First-principles data

| formula | space group | system | functional | result | measured |
|---|---|---|---|---|---|
| ilmenite-type ZnTiO3 | R-3 | -0.5% uniaxial strain along [0001] | r²SCAN | calculated band gap 3.46 eV | unstrained ZnTiO3 (R-3): band gap 3.1 eV |
| KAsHf2O6 | Amm2, #38 | - | GGA-PBEsol | mean electron effective mass 1.15 m_e | - |
| RuCuAl4 | P4/mmm | +2.25% biaxial strain in the (001) plane, other dimensions held | r²SCAN | density of states within about 0.2 eV of the Fermi level 0.439 states/eV per atom; energy relative to the unstrained cell 12.05 meV/atom; mean in-plane stress, positive in tension 5.042 GPa | - |
| gadolinium disulfide (GdS2) | P2_1/c, #14 | - | GGA-PBEsol | largest spin moment on one atom 6.770 μB | - |
| C12H10Br2ZnN2O4 | P-1, #2 | - | DD-RSH-CAM | calculated smallest direct gap 5.296 eV | - |
| Cs3RhF6 | C2/m | - | DD-RSH-CAM | calculated band gap 9.03 eV | - |
| argon (Ar) | Fm-3m, #225 | pressure: 4 GPa | rVV10 | Poisson's ratio (Hill average) 0.333 | Ar (solid, Fm-3m) at ambient pressure: Poisson's ratio 0.261 (76.8 K, Hill average of single-crystal elastic constants) |
| Na2ReF6 | P-3m1 | - | SevenNet-0+D3(BJ) (machine-learned potential) | formation energy -2.35 eV/atom | - |
| HfZr2S5Te | P1, #1 | (001) plane strained biaxially by +2% | HSE06+D3 | calculated band gap 1.62 eV | - |
| Ir3Si2 | P-3m1, #164 | (0001) plane strained biaxially by +1% | r²SCAN | volume 14.3 Å³/atom | - |
| HfAgGe2 | P4/nmm, #129 | - | LAK | density of states within about 0.2 eV of the Fermi level 0.389 states/eV per atom | - |
| AlW8 | I4/mmm, #139 | - | MACE-MPA-0 (machine-learned potential) | formation energy 0.03 eV/atom | - |